Simulation summary

one-shot HSE06 on r²SCAN+rVV10 orbitals and geometries run on free-standing slab model of the (100) surface of polar orthorhombic Pmn2_1 HfO2 containing 8 cation layers, indexed on a 3.4 × 5.1 × 3.8 Å cell, with 2 H2O taken up on each face per 39 Å² cell (remark: not checked against measurements; sensitive to the arrangement of H; the k-mesh can miss a band edge) finished: average bulk-based EA of the two surfaces = 2.17 eV
r²SCAN+rVV10 run on a free-standing (011) film of 8 cation layers cut from polar orthorhombic (Pca21) ZrO2, polar axis c, with 1 × (O replaced by NH) on each face per 38 Å² cell (remark: not checked against measurements; it may have no barrier to the lower form; sensitive to the arrangement of H; only metastable; the k-mesh can miss a band edge) finished: bulk-based EA of the positively polarized surface = 1.20 eV, depth of the bulk conduction band minimum below the vacuum level of the negative polar face = 2.27 eV